{"formula": "BeBrCl", "sg": "Ima2", "xc": "r2SCAN+D3(BJ)", "alloy formation enthalpy from the Ibam parent compounds BeBr2 and BeCl2 [meV atom⁻¹]": 2.451}